Computed values

Within r²SCAN, B4Ga2TiW2 (#71) is found to have a shear modulus of elasticity of 175 GPa and a Young's modulus E of 427 GPa.

CrMg24O30V5 (#2) was studied in r2SCAN+U, where its shear modulus of elasticity equals 97 GPa and its Young's modulus E equals 244 GPa.